{"compound": "Bi4Al3Ta3", "space_group": "P3m1", "method": "r2SCAN+rVV10", "V/N [Å3/atom]": 23.3}
{"compound": "Ge2WO5", "space_group": "Cc", "method": "r²SCAN", "V/N [Å3/atom]": 14.2}
{"compound": "inverse Heusler CoFe2Ge", "method": "r²SCAN", "density ρ [g/cm³]": 8.76, "ΔE vs. competing phases [meV atom⁻¹]": 47, "crystal binding energy relative to isolated atoms [eV/atom]": 4.58, "Fermi-level density of states [per eV per atom]": 0.67}
{"compound": "(100)-oriented Sc4C3 surface", "space_group": "I-43d", "method": "r²SCAN", "specific surface energy [J/m²]": 1.89}
{"compound": "Mn2Fe3F15", "space_group": "C2/c", "method": "r²SCAN", "maximum local moment m_max [Bohr magnetons]": 3.94, "magnetisation μ0M [T]": 0.00, "min(E_non-FM) − EFM [meV per magnetic atom]": -110}
{"compound": "ZnGa2S4 (zinc thiogallate)", "space_group": "Imma", "method": "r²SCAN", "V/N [Å3/atom]": 18.1}
{"compound": "SnNi2O4", "space_group": "Fd-3m", "method": "r²SCAN", "total magnetic moment per atom [Bohr magnetons per atom]": 0.00}
{"compound": "V5La2Sb3", "space_group": "R-3m", "method": "r2SCAN+rVV10", "density ρ [g/cm³]": 6.70, "ΔE vs. competing phases [meV atom⁻¹]": 56, "crystal binding energy relative to isolated atoms [eV/atom]": 4.82, "Fermi-level density of states [per eV per atom]": 0.39}